antipolar Pbca-HfO2 with 6.25% of the host cations replaced by barium and 3.12% of the oxygen sites left vacant to compensate, coherent with the (001) plane of the polar phase at -2% biaxial strain, in its own most stable orientation, one SQS supercell (Hf30Ba2O62) by r²SCAN+rVV10 → CN_eff(Ba) 7.0, mean bond distance of Ba to its bonded neighbours 2.630 Å, CN_eff(Hf) 6.5, mean bond distance of Hf to its bonded neighbours 2.126 Å, CN_eff(O) 3.2, mean bond distance of O to its bonded neighbours 2.126 Å
hexagonal germanium dioxide, missing oxygen atom paired with a hafnium-for-germanium substitution (V_{O}–Hf_{Ge}), lowest-energy structure taken separately for each charge by r²SCAN (remark: not checked against measurements) → trace of the relaxation volume tensor for q = +2, EF at the VBM 7.1 Å³, relaxation volume (charge state +2, electron reservoir at the CBM) 20.4 Å³, formation energy shift per percent of tensile biaxial (001) strain, q = +2, at EF = EV 17 meV/%, strain derivative of the defect formation energy for uniaxial stress along [100] (tensile strain positive), charge state +2, EF at the VBM, minimum over defect orientations 1 meV/%, max ∂E_form/∂ε for [100] uniaxial stress, tension positive, maximum taken over orientations, charge state q = +2, εF = VBM 13 meV/%
indium zinc oxide (amorphous, 1 In per 2 Zn), Zn atom (bonded to 4 O at 1.90 to 2.16 Å), defect-free, melt-quenched sample 6 by LAK on r²SCAN geometries (remark: such values missed their lab check; a learned potential made the glass) → ⁶⁷Zn NMR quadrupolar coupling parameter C_Q -30.3 MHz
gallium zinc oxide (amorphous, 2 Ga per 1 Zn), O atom (bonded to 3 Ga; to 2 Ga and 1 Zn without the defect; 3.03 Å from the defect) at an O vacancy (charge +2; the missing O was bonded to 2 Ga and 1 Zn; nearest metals Ga at 1.9 Å, Ga at 2.2 Å, Zn at 2.5 Å, Ga at 3.4 Å and Ga at 3.5 Å) by LAK on r²SCAN geometries (remark: such values missed their lab check; a learned potential made the glass) → ¹⁷O NMR quadrupolar coupling parameter C_Q 4.77 MHz
amorphous In-Ga-Zn-O (In:Ga:Zn = 1:3:2), In atom (bonded to 6 O at 2.10 to 2.52 Å), defect-free, melt-quenched sample 8 by r²SCAN with semicore states (remark: such values missed their lab check, which had only other elements; a learned potential made the glass) → ¹¹⁵In quadrupolar coupling constant C_Q -321 MHz
dissociation of adsorbed SiH3N(CH3)2 into adsorbed SiH2N(CH3)2 and H on Co/Si-terminated CoSi(100) with 20.5 preadsorbed Co atoms per nm², cell cross-section 1.17 nm^2 by RPBE//rev-vdW-DF2 (remark: a reactant or product has no intact minimum) → saddle-point energy with respect to the gaseous reactant -0.90 eV, transition-state destabilization relative to the clean surface, both energies referenced to the gas (positive = less stable) -0.18 eV
indium zinc oxide (amorphous, 2 In per 1 Zn), Zn atom (neighbours O at 1.97, 2.00 and 2.03 Å; H at 1.62 Å; nearest metal Zn at 2.70 Å; 1.62 Å from the defect) at an O vacancy holding one H (charge -1; as H on metal; the missing O was bonded to 2 In and 2 Zn; nearest metals Zn at 2.1 Å, Zn at 2.2 Å, In at 2.5 Å, In at 2.5 Å and In at 3.2 Å) by HSE06 ΔSCF on r²SCAN geometries (remark: not checked against measurements; a learned potential made the glass; the structure isn't a minimum in HSE06; it may ionize in a larger cell; metals trap two of the electrons, and in HSE06 such forms are almost never as stable as charge +1; includes a lasting rearrangement of the glass; without the cell's charged background, about 0.2 eV higher per unit of positive charge) → EB(Zn 2p) − ⟨EB(Zn 2p, defect-free film)⟩ 0.41 eV
O vacancy with added H near the SiO2/Si(001) interface, in the silicon, 0.3 Å away from interface 1 by r²SCAN (remark: one site in one model; one charge is only metastable; its depth differs with its charge; the same calculation in HSE06 missed its lab check) → ε(0/-1) − E_VBM, Si 0.80 eV
fluorinated (-111) surface of monoclinic ZrO2 with 18.0 F atoms per nm², ligand transfer F* + CCl4 → Cl* + CFCl3, which hands Cl to a top Zr atom (originally bonded to 5 F and 3 O), 1.33 nm^2 surface supercell by r²SCAN+rVV10 (remark: not checked against measurements; the starting site has a lower form; the surface is metastable, as it has a lower form) → adsorption energy before reaction (negative if bound) -0.46 eV, reaction energy with products still adsorbed, relative to the separated reactants 0.44 eV, energy of reaction from isolated reactants to desorbed products, with the surface in its most stable structure found 0.14 eV
hexagonal La2O3 (space group P-3m1), Hf on La's site next to interstitial O, charge +2, spin 1/2, about C1 symmetry, nucleus: O with 1 O at 1.44 Å, 1 Hf at 2.27 Å and 3 La at 2.46 to 3.14 Å, part of the defect, 4.08 Å from the atom with the most spin by PBEsol on HSE06 geometries → ¹⁷O A_iso -0.91 MHz, anisotropic part b of the ¹⁷O hyperfine interaction (A∥ = a_iso + 2b) -3.27 MHz, ¹⁷O NQCC -16.5 MHz, Voronoi spin population of the atom 0.018 electrons
bare diamond(100) with an (2×1) reconstruction of symmetric dimers, surface C atom (bonded to H and 3 C; 0.1 Å above the adsorbate-free surface's top heavy atom) beside reacted acetylacetone (enol) (split into C5H7O2 (on C) and H (on C)), adsorbed at an areal density of 0.99/nm² by r²SCAN ΔSCF on r²SCAN+rVV10 geometries (remark: other products may be lower) → EB(C 1s) (adsorbate-free surface E_vac = 0, calibrated to one experimental line) 290.18 eV, C 1s core-level shift with respect to the substrate line -0.78 eV, C 1s core-level shift excluding final-state screening, relative to the same line of the substrate -0.97 eV, core-hole screening contribution to the C 1s BE shift relative to the substrate signal 0.19 eV
amorphous In-Ga-Zn-O (In:Ga:Zn = 1:2:1), O atom (neighbours Ga at 1.86 Å (which has 5 O), Ga at 1.87 Å (4 O), Zn at 1.92 Å (4 O); 3.73 Å from the defect) at interstitial H (charge -1; as H on metal; nearest metals Zn at 1.6 Å, Ga at 1.9 Å, Ga at 3.0 Å, Ga at 3.1 Å and Ga at 3.2 Å) by LAK on r²SCAN geometries (remark: such values missed their lab check; a learned potential made the glass; usually not the lowest form at this charge; the sign means little, as η is near 1) → ¹⁷O NMR quadrupolar coupling parameter C_Q 4.07 MHz, asymmetry parameter of the nuclear quadrupole interaction 0.90
MgZn3Se4 (space group P-43m), Co on Zn's site, an ordered alloy, with the pure elements as reservoirs by rev-vdW-DF2 with HSE06 band edges (remark: not checked against measurements) → midgap formation energy 1.73 eV, favoured charge state with the Fermi energy at the middle of the band gap 0.00 e
OsSi (osmium monosilicide) (space group Pm-3m, No. 221), free-standing (110) nanofilm (thickness 0.21 nm), 1 monolayer by PBEsol on rescaled r²SCAN geometries → maximum magnetic moment per atomic site 0.64 Bohr magnetons, lowest signed atom-resolved magnetic moment (positive along the largest moment) -0.02 Bohr magnetons, sum of local magnetic moments per 2-atom cell 0.62 Bohr magnetons
Ru (ruthenium) (space group P63/mmc, No. 194), ordered substitutional alloy with Se occupying 1/16 of the Ru sites, neutral Ru15Se cell of symmetry Pm, in tension along [0001], other stresses relaxed by r²SCAN (remark: run without spin, though a magnetic state lies lower at the highest stress; the cell distorts with no load, and only one orientation of that was followed) → transverse strain perpendicular to the loading direction and to [2-1-10] at 1% tensile strain -0.3 %, transverse strain perpendicular to the loading direction and to [2-1-10] at 2.5% tensile strain -0.6 %, transverse strain perpendicular to the loading direction and to [2-1-10] at 5% tensile strain -1.0 %, transverse strain perpendicular to the loading direction and to [2-1-10] at 7.5% tensile strain -1.4 %, transverse strain perpendicular to the loading direction and to [2-1-10] at 8.8% tensile strain -1.6 %, transverse strain perpendicular to the loading direction and to [2-1-10] at 10% tensile strain -1.8 %
single nickel atom on the (100) face of iron by RPBE (remark: the same calculation in r2SCAN+rVV10 missed its lab check on metal adatoms) → Ead, free-atom reference (negative for exothermic adsorption) -4.024 eV
H3PO4-mediated Si–N bond cleavage in the Si(OH)3-NHSiH3 cluster model of SiN_x in water, +1 explicit H2O, [etchant] = 1 M, associative route by PBE0-D3(BJ)/SMD//B3LYP-D4 (remark: this method missed its lab check; ωB97M-V's Si-N barriers are far below those from measured etch rates) → activation free energy at 25 °C (largest rise from the reactants or any earlier minimum) 32.2 kJ mol⁻¹, log10 of the reaction rate per bond in 1/s from the Eyring equation at 25 °C with 1 M etchant 7.2
zinc blende ZnTe, palladium-for-zinc substitution (Pd_{Zn}) by HSE06 → zero-phonon line for electron capture in charge state 0 1.56 eV, relaxation energy for electron capture in charge state 0 0.19 eV, ⟨ħω⟩ (e⁻ capture, initial q = 0) 17 meV, lower bound on the Huang–Rhys factor S for electron capture in charge state 0 11.1, classical ΔEb for nonradiative electron capture at charge 0 2.43 eV, luminescence peak if a centre of charge 0 captures an electron radiatively 1.36 eV
CaF2(111), reaction CaBr2* → Ca vacancy + CaBr2(g) at a top Ca atom (originally bonded to 7 F), 1.52 nm² cell by r²SCAN+rVV10 (remark: not checked against measurements; a state may be metastable) → desorption energy (E_des) of the etch product 6.28 eV
indium gallium oxide (amorphous, 1 In per 2 Ga), O atom (bonded to 2 In and 1 Ga; 2.99 Å from the defect) at an O vacancy holding two H (charge 0; as two H on metals; the missing O was bonded to 2 In and 1 Ga; nearest metals Ga at 1.9 Å, Ga at 2.7 Å, In at 2.9 Å, Ga at 3.2 Å and In at 3.3 Å) by LAK on r²SCAN geometries (remark: such values missed their lab check; a learned potential made the glass) → ¹⁷O NMR quadrupolar coupling parameter C_Q 4.96 MHz
bare Rh(111), ordered monolayer of the carboxylic acid C12H22O2 (R-COOH → RCOO* + ½ H2, R = undec-10-enyl), 5.36 molecules per nm², 1 per cell by rev-vdW-DF2 (remark: this kind of calculation missed its lab check; such tilts were far too large) → tilt angle of the tails relative to the surface normal 7 degrees
bare In0.5Ga0.5As (110) substrate, surface As atom (bonded to Ga, and to O and Ru of the adsorbate; 1.5 Å above the adsorbate-free surface's top heavy atom) beside intact adsorbed RuO4, adsorbed at an areal density of 0.69/nm² by r²SCAN+rVV10 (remark: the alloy is an ordered stand-in; a bond of the surface opens) → As–Ga bond length 2.54 Å, distance from surface As to the bonded O atom of the adsorbate 1.90 Å, distance from surface As to the bonded Ru atom of the adsorbate 2.43 Å
Al(Me-amd)(C2H5)* → Al(Me-amd)* + C2H5* on the Al/Ru-terminated RuAl(110) surface, Me-amd: N,N'-dimethylacetamidinate by rev-vdW-DF2 → Al-C separation at the saddle point for the dissociating bond 2.49 Å, rigid-slab imaginary frequency at the first-order saddle point, given as a positive number 132 1/cm, q_Bader(ads) at the TS 0.77 e, E_ZPE(TS) − E_ZPE(IS) -0.01 eV
a-SiO2 on a-InGaZnO4 (model 2), added F atom (bonded to 2 In at 2.25 to 2.37 Å with an angle of 102°; 1.9 Å into the amorphous InGaZnO4 from the interface) at an O vacancy with added F (charge +1; 1.9 Å into the amorphous InGaZnO4 from the interface) in a stack by HSE06 (remark: one small model of the interface) → IAO atomic charge of fluorine in the electronic ground state -0.60 e